Computed values

Q: What does DFT (r2SCAN) give for tetragonal AgAu₁₄Bi (#123)?
A: The mean Bader basin volume (Ag) is 15.8 Å³, the mean Bader basin volume (Au) is 18.4 Å³ and the mean Bader basin volume (Bi) is 19.1 Å³.